{"compound": "Rh5Zn4Si(110) surface", "space_group": "P4/mmm, No. 123", "system": "4.2 Å slab", "method": "r²SCAN", "surface energy σ [J m⁻²]": 1.88}